DFT results

We ran r2SCANh+SOC on PbSn2SSeTe (I4mm) and found that its volume is 29 Å³ per atom. When Cd3AuCa (I4mm) is calculated with DFT (PBEsol), the density of states within about 0.2 eV of the Fermi level is 0.492 states/eV per atom. We ran PET-OMAD-S (machine-learned potential) on CaSrAsI (R3m) and found that its bulk modulus is 29 GPa. We ran PET-OMat-S (machine-learned potential) on ZnHfN2 (R-3m) and found that its bulk modulus is 163 GPa. We ran DFT (PBEsol) on Cd6S5Se (P31m) and found that its energy of formation is -0.6 eV per atom. When zinc-blende cadmium sulphide (F-43m) (-0.5% uniaxial strain along [001]) is calculated with PBEsol on HSE06 bands + SOC, the electron mobility at 300 K (mean over directions) is 417.9 cm²/(V s), the electron mobility at 300 K (along the stress) is 416.8 cm²/(V s), the electron mobility at 300 K (across the stress, on average) is 418.5 cm²/(V s), the hole mobility at 300 K (mean over directions) is 29.93 cm²/(V s), the hole mobility at 300 K (along the stress) is 31.17 cm²/(V s) and the hole mobility at 300 K (across the stress, on average) is 29.30 cm²/(V s). In experiments on unstrained CdS (hexagonal, P63mc), the hole mobility is 50 cm²/(V s) (300 K, highest reported). In experiments on unstrained CdS (sphalerite, F-43m), the electron mobility is 20 cm²/(V s). When Pt3Si (I4/mcm) is calculated with r2SCAN+SOC, the energy of formation is -0.5 eV per atom. Experiment gives Pt3Si (phase not stated) a formation enthalpy of -211 kJ/mol (298 K). When Sc2TeSe3 (Cm) is calculated with HSE06 hybrid DFT, the calculated band gap is 0.0 eV. We ran PET-MAD-S 1.6 (machine-learned potential) on GaInB2As4 (Amm2) (on the lattice of InGaB2P4) and found that its lowest optical phonon at the zone centre (negative if imaginary) is 40.71 cm⁻¹. We ran HSE06 hybrid DFT on ZnTiSc2N (P4/mmm) and found that its volume is 16 Å³ per atom. We ran HISS on Zn2Ba3As4 (C2/m) (on the lattice of Ba3Zn2P4) (remark: doubtful) and found that its calculated band gap is 0.3 eV. We ran DFT (PBEsol) on Ta3ZrO6 (R-3) and found that its energy of formation is -2.7 eV per atom. When PdPtHf4 (P4/mmm) is calculated with DFT (PBEsol), the resistivity at 300 K is 15 μΩ cm. We ran PET-OMAD-S (machine-learned potential) on GaIn4LuN6 (C2/m) and found that its volume is 12 Å³ per atom. We ran PET-OMAD-S+D3(BJ) (machine-learned potential) on chalcopyrite cadmium tin arsenide (+3% uniaxial strain along [110]) and found that its energy relative to the unstrained cell is 4.800 meV/atom and its uniaxial stress, positive in tension is 1.864 GPa. When Mo6W3Nb (Amm2) is calculated with r2SCAN+SOC (remark: doubtful: it includes the strain energy of another functional's geometry), the energy of mixing from W2Mo3 and Nb2Mo3 in the I4/mmm structure is -9.043 meV/atom. When AlCuSm2 (P4/mmm) is calculated with r2SCAN meta-GGA, the density of states within about 0.4 eV of the Fermi level is 1.863 states/eV per atom, the spin polarisation near the Fermi level is 66.48 % and the largest spin moment on one atom is 5.348 μB. We ran r2SCAN meta-GGA on Sc2InGaN4 (P3m1) (+0.8% uniaxial strain along [0001]) and found that its lattice constant a is 3.455 Å, its lattice constant c is 10.86 Å, its density is 4.890 g/cm³, its mean distance to the nearest neighbour is 2.057 Å, its shortest distance from In to its first shell of neighbours is 2.132 Å and its longest distance from In to its first shell of neighbours is 2.211 Å. We ran DFT (PBEsol) on Al4GaSb5 (I-4m2) and found that its mean electron mass is 0.12 electron masses. We ran vdW-DF on Bi4SSe5 (C2/m) (remark: doubtful: the gap is so narrow that the bands may be inverted) and found that its mean electron mass is 0.18 electron masses. We ran MACE-MPA-0 (machine-learned potential) on ZnPt2In (Pmm2) (+0.5% biaxial strain in the (010) plane) and found that its energy relative to the unstrained cell is 0.456 meV/atom and its mean in-plane stress, positive in tension is 0.870 GPa. When Sr4Ir2Pt2C3N (Fmmm) is calculated with r2SCAN+SOC (remark: doubtful: the cell and its end members may not have kept one structure), the energy of mixing from Sr2IrPtN2 and Sr2IrPtC2 in the Pmmm structure is -36.25 meV/atom. When BiAgF4 (P4/mmm) is calculated with r2SCAN meta-GGA, the volume is 15 Å³ per atom. When YZn2AlGa (F222) is calculated with HSE12, the density of states within about 0.4 eV of the Fermi level is 0.183 states/eV per atom and the highest zone-centre vibration of the computed cell is 297.8 cm⁻¹. We ran HSE06+BSE on CaBaBO3F (P-6) and found that its binding energy of the lowest direct exciton is 0.727 eV and its refractive index at 589 nm with excitons is 1.757. We ran HSE06 hybrid DFT on dreyerite (BVO) and found that its calculated band gap is 3.7 eV. We ran MACE-MPA-0 (machine-learned potential) on Ge6SiO8 (F-43m) (remark: without LO-TO splitting) and found that its top optical phonon is 806 cm⁻¹. When GaIn2Al2N5 (R-3m) is calculated with DFT (PBEsol), the mean electron mass is 0.29 electron masses. We ran DFT (PBEsol) on Ag2SrGe2 (I4/mmm) and found that its resistivity times mean free path, ρλ (along c) is 10.73 10⁻¹⁶ Ω m². We ran PET-MAD-S 1.6 (machine-learned potential) on CdTl2GeS4 (I-42m) and found that its shear modulus (Hill average) is 11.64 GPa, its Young's modulus (Hill average) is 30.99 GPa, its elastic constant C11 is 48.71 GPa, its elastic constant C12 is 15.49 GPa, its elastic constant C13 is 16.58 GPa and its elastic constant C33 is 89.84 GPa. We ran DFT (PBEsol) on AgPbTeF (P4/nmm) (at 3 GPa) and found that its static permittivity is 44. When SnPb3S4 (P4/mmm) is calculated with vdW-DF, the lowest optical phonon at the zone centre (negative if imaginary) is -75.65 cm⁻¹.